compound	system	functional	remark	result
O interstitial near the amorphous HfO2/amorphous InGa3Zn2O8 interface	5.9 Å into the amorphous InGa3Zn2O8 from interface 1, bonded to 1 Ga + 1 O + 1 Zn at charge 0, bonded to 3 Ga at charge -2	HSE06 hybrid DFT	one site in one model; a metastable level; includes a wider rearrangement of the stack; the defect moves or rebonds away from this site; not converged with the cell's size; its depth differs with its charge; this method missed its lab check	trap energy E_T − E_V for the -1/-2 transition, with respect to the a-InGa3Zn2O8 valence band 1.26 eV; thermodynamic transition level (-1/-2), energy below the conduction band minimum of amorphous InGa3Zn2O8 1.60 eV; trap energy E_T − E_V for the -1/-2 transition, with respect to the a-HfO2 valence band 0.88 eV; thermodynamic transition level (-1/-2), energy below the conduction band minimum of amorphous HfO2 4.67 eV
amorphous gallium-zinc oxide (1:5 Ga:Zn)	O atom (neighbours Ga at 1.88 Å (which has 4 O), Zn at 1.95 Å (4 O), Zn at 1.99 Å (4 O), Zn at 2.24 Å (5 O); 2.49 Å from the defect) at an O vacancy with one H 2.4 Å away (charge -1; as H on metal; the missing O was bonded to 4 Zn; the metals nearest to the vacant site are Zn at 1.6 Å, Zn at 1.6 Å, Zn at 1.8 Å, Zn at 2.3 Å and Zn at 3.2 Å)	LAK on r2SCAN geometries	such values missed their lab check; a learned potential made the glass; the structure isn't a minimum in HSE06; it may ionize in a larger cell; metals trap two of the electrons, and in HSE06 such forms are almost never as stable as charge +1	electric quadrupole coupling constant C_Q of the O-17 nucleus -3.19 MHz; η_Q 0.49
the reaction CH3NH2* → CH2NH2* + H* on Si/Ti-terminated Ti5Si3(0001)	-	rev-vdW-DF2	this method missed its lab check; the program warned about an electronic state	transition-state energy relative to the adsorbed reactant 0.54 eV; apparent activation energy relative to the gas-phase reactant -0.89 eV
OH-covered amorphous SiO2 (4.1 nm⁻²)	etch step (*O)2Si(OH)2 + H2O(g) → (*O)Si(OH)3 + *OH (H2O breaking the Si-O back bond), initial Si site coordination: 4 O at 1.60/1.63/1.64/1.64 Å, A_cell = 1.45 nm²	r2SCAN+rVV10	this method missed its lab check on barriers; a higher saddle may lie on the way; one patch of a glass that a learned potential made; one site of one small amorphous model; the surface is metastable, as it has a lower form	activation energy of the reverse reaction 0.99 eV